Simulation summary

Calculations on an In atom (with a share of the trapped electrons; neighbours O at 2.17, 2.24, 2.25 and 2.26 Å; nearest metal In at 2.86 Å; 1.8 Å from the defect) at an O vacancy with one H 2.1 Å away (charge -1; as H on metal; the missing O was bonded to 3 In; the metals nearest to the vacant site are In at 1.7 Å, In at 1.8 Å, In at 2.2 Å, In at 3.6 Å and In at 3.9 Å) in a-InZnO (In:Zn = 5:1) with HSE06 on r²SCAN geometries (remark: such values missed their lab check, which had only other elements; a learned potential made the glass; the structure isn't a minimum in HSE06; metals trap two of the electrons, and in HSE06 such forms are almost never as stable as charge +1; the sign means little, as η is near 1) yield a quadrupole coupling C_Q of ¹¹⁵In of 198 MHz and a field-gradient asymmetry η of 0.95.
Calculations on an In atom (bonded to 6 O; 3.88 Å from the defect) at an O vacancy holding one H (charge +1; as H on metal; the missing O was bonded to 4 In; nearest metals In at 2.0 Å, In at 2.1 Å, In at 2.2 Å, In at 2.9 Å and In at 3.5 Å) in amorphous In2O3 with r2SCAN (remark: such values missed their lab check, which had only other elements; a learned potential made the glass) yield a quadrupole coupling C_Q of ¹¹⁵In of -187 MHz and a field-gradient asymmetry η of 0.66.
With r2SCAN, we obtain for an In atom (bonded to 5 O; 3.99 Å from the defect) at an O vacancy holding two H (charge +2; as one H on metal and a hydroxyl; the missing O was bonded to 3 Ga; nearest metals Ga at 1.9 Å, Ga at 2.0 Å, Ga at 2.4 Å, In at 3.3 Å and Ga at 3.3 Å) in a-InGaO (In:Ga = 1:1) (remark: such values missed their lab check, which had only other elements; a learned potential made the glass) a quadrupole coupling C_Q of ¹¹⁵In of -173 MHz and a field-gradient asymmetry η of 0.10.
Calculations on an In atom (bonded to 6 O; 3.64 Å from the defect) at interstitial H (charge -1; as a hydroxyl; nearest metals In at 2.5 Å, In at 2.7 Å, In at 2.8 Å, Ga at 2.8 Å and Ga at 2.9 Å) in amorphous In-Ga-Zn oxide (In:Ga:Zn = 10:1:1) with HSE06 on r²SCAN geometries (remark: such values missed their lab check, which had only other elements; a learned potential made the glass; it may ionize in a larger cell; metals trap two of the electrons, and in HSE06 such forms are almost never as stable as charge +1) yield a quadrupole coupling C_Q of ¹¹⁵In of -104 MHz.
With HSE06 on r²SCAN geometries, we obtain for an In atom (bonded to 5 O; 2.86 Å from the defect) at an O vacancy holding one H (charge +1; as H on metal; the missing O was bonded to 2 In, 1 Ga and 1 Zn; nearest metals Ga at 2.1 Å, In at 2.2 Å, Zn at 2.3 Å, In at 2.9 Å and Ga at 3.5 Å) in amorphous indium gallium zinc oxide with an atomic ratio of In:Ga:Zn = 2:3:1 (remark: such values missed their lab check, which had only other elements; a learned potential made the glass) a quadrupole coupling C_Q of ¹¹⁵In of 204 MHz.
With LAK on r²SCAN geometries, we obtain for an In atom (bonded to 5 O and 1 H; to 6 O without the defect; 1.84 Å from the defect) at an O vacancy holding one H (charge -1; as H on metal; the missing O was bonded to 4 In; nearest metals In at 1.7 Å, In at 1.8 Å, In at 2.2 Å, In at 2.4 Å and Zn at 3.2 Å) in amorphous indium gallium zinc oxide with an atomic ratio of In:Ga:Zn = 5:1:3 (remark: such values missed their lab check, which had only other elements; a learned potential made the glass; it may ionize in a larger cell; metals trap two of the electrons, and in HSE06 such forms are almost never as stable as charge +1) a quadrupole coupling C_Q of ¹¹⁵In of 225 MHz.
With HSE06 on r²SCAN geometries, we obtain for an In atom (bonded to 6 O; 3.95 Å from the defect) at an O vacancy holding one H (charge +1; as H on metal; the missing O was bonded to 2 In and 2 Zn; nearest metals Zn at 2.0 Å, In at 2.1 Å, In at 2.4 Å, Zn at 2.5 Å and Zn at 3.5 Å) in amorphous indium gallium zinc oxide with an atomic ratio of In:Ga:Zn = 2:1:3 (remark: such values missed their lab check, which had only other elements; a learned potential made the glass) a quadrupole coupling C_Q of ¹¹⁵In of 153 MHz.
Calculations on an In atom (bonded to 6 O at 2.05 to 2.52 Å) in a-InZnO (In:Zn = 2:1) (pristine, quenched model 5) with r²SCAN with semicore states (remark: such values missed their lab check, which had only other elements; a learned potential made the glass) yield a quadrupole coupling C_Q of ¹¹⁵In of -206 MHz.
With LAK on r²SCAN geometries, we obtain for an In atom (bonded to 5 O; 2.58 Å from the defect) at an O vacancy holding one H (charge +1; as H on metal; the missing O was bonded to 1 In and 2 Ga; nearest metals Ga at 1.7 Å, In at 2.7 Å, Ga at 2.9 Å, Ga at 3.0 Å and Zn at 3.1 Å) in amorphous In-Ga-Zn oxide (In:Ga:Zn = 1:2:1) (remark: such values missed their lab check, which had only other elements; a learned potential made the glass) a quadrupole coupling C_Q of ¹¹⁵In of 311 MHz.
With LAK on r²SCAN geometries, we obtain for an In atom (bonded to 6 O at 2.10 to 2.36 Å) (the highest in coupling of 3 such) in a-InGaO (In:Ga = 3:1) (pristine, quenched model 8) (remark: such values missed their lab check, which had only other elements; a learned potential made the glass; the sign means little, as η is near 1) a quadrupole coupling C_Q of ¹¹⁵In of 144 MHz.
With LAK on r²SCAN geometries, we obtain for an In atom (bonded to 6 O at 2.08 to 2.38 Å) in amorphous indium gallium zinc oxide with an atomic ratio of In:Ga:Zn = 5:1:6 (pristine, quenched model 5) (remark: such values missed their lab check, which had only other elements; a learned potential made the glass) a quadrupole coupling C_Q of ¹¹⁵In of 173 MHz.
Calculations on an In atom (bonded to 5 O; 2.67 Å from the defect) at interstitial H (charge +1; as a hydroxyl; nearest metals Ga at 2.5 Å, In at 2.7 Å, In at 2.8 Å, Ga at 3.1 Å and In at 3.1 Å) in a-InGaO (In:Ga = 2:1) with r2SCAN (remark: such values missed their lab check, which had only other elements; a learned potential made the glass; includes a lasting rearrangement of the glass) yield a quadrupole coupling C_Q of ¹¹⁵In of 256 MHz and a field-gradient asymmetry η of 0.46.
With LAK on r²SCAN geometries, we obtain for an In atom (with a share of the trapped electrons; neighbours O at 2.10, 2.14, 2.21 and 2.57 Å; nearest metal Ga at 2.67 Å; 1.56 Å from the defect) at an O vacancy with one H 2.0 Å away (charge -1; as H on metal; the missing O was bonded to 1 In and 2 Ga; the metals nearest to the vacant site are Ga at 1.5 Å, In at 1.6 Å, Ga at 2.3 Å, Ga at 3.3 Å and Zn at 3.6 Å) in amorphous indium gallium zinc oxide with an atomic ratio of In:Ga:Zn = 1:4:1 (remark: such values missed their lab check, which had only other elements; a learned potential made the glass; metals trap two of the electrons, and in HSE06 such forms are almost never as stable as charge +1) a quadrupole coupling C_Q of ¹¹⁵In of -306 MHz and a field-gradient asymmetry η of 0.42.
Calculations on an In atom (bonded to 6 O; 3.19 Å from the defect) at an O vacancy holding one H (charge +1; as H on metal; the missing O was bonded to 1 Ga and 3 Zn; nearest metals Ga at 1.8 Å, Zn at 2.1 Å, Zn at 2.4 Å, Zn at 2.5 Å and In at 3.2 Å) in amorphous In-Ga-Zn oxide (In:Ga:Zn = 3:2:1) with HSE06 on r²SCAN geometries (remark: such values missed their lab check, which had only other elements; a learned potential made the glass) yield a quadrupole coupling C_Q of ¹¹⁵In of 271 MHz.
With LAK on r²SCAN geometries, we obtain for an In atom (neighbours O at 2.11, 2.14, 2.20, 2.23 and 2.37 Å; H at 1.92 Å; nearest metal Zn at 2.96 Å; 1.92 Å from the defect) at an O vacancy holding one H (charge -1; as H on metal; the missing O was bonded to 3 In and 1 Ga; nearest metals Ga at 1.8 Å, In at 2.2 Å, In at 2.4 Å, In at 2.5 Å and Ga at 3.4 Å) in amorphous In-Ga-Zn oxide (In:Ga:Zn = 2:1:2) (remark: such values missed their lab check, which had only other elements; a learned potential made the glass; it may ionize in a larger cell; metals trap two of the electrons, and in HSE06 such forms are almost never as stable as charge +1) a quadrupole coupling C_Q of ¹¹⁵In of 223 MHz and a field-gradient asymmetry η of 0.34.
Calculations on an In atom (bonded to 5 O; to 6 O without the defect; 2.88 Å from the defect) at interstitial H (charge -1; as a hydroxyl; nearest metals Zn at 2.2 Å, Zn at 2.5 Å, Zn at 2.6 Å, In at 2.8 Å and In at 2.9 Å) in a-InZnO (In:Zn = 1:2) with HSE06 on r²SCAN geometries (remark: such values missed their lab check, which had only other elements; a learned potential made the glass; it may ionize in a larger cell; metals trap two of the electrons, and in HSE06 such forms are almost never as stable as charge +1) yield a quadrupole coupling C_Q of ¹¹⁵In of -246 MHz.
With r²SCAN with semicore states, we obtain for an In atom (bonded to 5 O at 2.06 to 2.30 Å) in amorphous indium gallium zinc oxide with an atomic ratio of In:Ga:Zn = 1:1:2 (pristine, quenched model 7) (remark: such values missed their lab check, which had only other elements; a learned potential made the glass) a quadrupole coupling C_Q of ¹¹⁵In of 362 MHz.
With LAK on r²SCAN geometries, we obtain for an In atom (with a share of the trapped electrons; neighbours O at 2.12, 2.14, 2.17 and 2.29 Å; nearest metal Ga at 2.66 Å; 1.8 Å from the defect) at an O vacancy (charge 0; the missing O was bonded to 1 In and 2 Ga; nearest metals Ga at 1.5 Å, In at 1.8 Å, Ga at 2.3 Å, Ga at 3.2 Å and Ga at 3.4 Å) in a-InGaO (In:Ga = 1:5) (remark: such values missed their lab check, which had only other elements; a learned potential made the glass) a quadrupole coupling C_Q of ¹¹⁵In of 378 MHz and a field-gradient asymmetry η of 0.50.
With LAK on r²SCAN geometries, we obtain for an In atom (bonded to 6 O at 2.07 to 2.62 Å) in a-InZnO (In:Zn = 1:1) (pristine, quenched model 7) (remark: such values missed their lab check, which had only other elements; a learned potential made the glass) a quadrupole coupling C_Q of ¹¹⁵In of 280 MHz.
With LAK on r²SCAN geometries, we obtain for an In atom (bonded to 6 O at 2.12 to 2.24 Å) in amorphous phase of InGaZnO4 (3 K/ps quench) (pristine, quenched model 6) (remark: such values missed their lab check, which had only other elements; a learned potential made the glass; the sign means little, as η is near 1) a quadrupole coupling C_Q of ¹¹⁵In of 85 MHz.
Calculations on an In atom (bonded to 5 O at 2.07 to 2.26 Å) in amorphous In-Ga-Zn oxide (In:Ga:Zn = 4:1:1) (defect-free, quenched sample 7) with r²SCAN with semicore states (remark: such values missed their lab check, which had only other elements; a learned potential made the glass) yield a quadrupole coupling C_Q of ¹¹⁵In of -158 MHz.
With r2SCAN, we obtain for an In atom (bonded to 6 O; 3.21 Å from the defect) at an O vacancy (charge +2; the missing O was bonded to 2 In and 1 Ga; nearest metals Ga at 1.7 Å, In at 2.1 Å, In at 2.3 Å, In at 3.2 Å and Ga at 3.3 Å) in amorphous indium gallium zinc oxide with an atomic ratio of In:Ga:Zn = 3:1:1 (remark: such values missed their lab check, which had only other elements; a learned potential made the glass) a quadrupole coupling C_Q of ¹¹⁵In of -99 MHz and a field-gradient asymmetry η of 0.76.
Calculations on an In atom (with a share of the trapped electrons; neighbours O at 2.08, 2.09, 2.14 and 2.14 Å; H at 1.98 Å; nearest metal Zn at 3.11 Å; 1.98 Å from the defect) at an O vacancy with one H 3.3 Å away (charge -1; as H on metal; the missing O was bonded to 3 In and 1 Zn; the metals nearest to the vacant site are In at 1.7 Å, In at 2.1 Å, In at 2.5 Å, In at 2.7 Å and Zn at 3.7 Å) in amorphous In-Ga-Zn oxide (In:Ga:Zn = 3:1:2) with HSE06 on r²SCAN geometries (remark: such values missed their lab check, which had only other elements; a learned potential made the glass; it may ionize in a larger cell; metals trap two of the electrons, and in HSE06 such forms are almost never as stable as charge +1) yield a quadrupole coupling C_Q of ¹¹⁵In of -144 MHz and a field-gradient asymmetry η of 0.48.
Calculations on an In atom (with a share of the trapped electrons; neighbours O at 2.16, 2.25, 2.27 and 2.28 Å; nearest metal Zn at 2.72 Å; 1.8 Å from the defect) at an O vacancy (charge 0; the missing O was bonded to 2 In and 2 Zn; nearest metals Zn at 1.4 Å, In at 1.8 Å, Zn at 2.3 Å, In at 3.1 Å and Zn at 3.2 Å) in amorphous indium gallium zinc oxide with an atomic ratio of In:Ga:Zn = 1:3:2 with HSE06 on r²SCAN geometries (remark: such values missed their lab check, which had only other elements; a learned potential made the glass) yield a quadrupole coupling C_Q of ¹¹⁵In of -340 MHz and a field-gradient asymmetry η of 0.83.